Sr<sub>5</sub>Ca<sub>3</sub>N<sub>4</sub>Se in Cm by WC (remark: doubtful: it includes the strain energy of another functional's geometry) -> energy of mixing from Ca8N4Se and Sr8N4Se in the F-43m structure -21.18 meV/atom
Sr<sub>3</sub>Ca<sub>5</sub>N<sub>4</sub>Se in Cm by r2SCAN meta-GGA (remark: doubtful: the cell and its end members may not have kept one structure) -> energy of mixing from Ca8N4Se and Sr8N4Se in the F-43m structure -13.88 meV/atom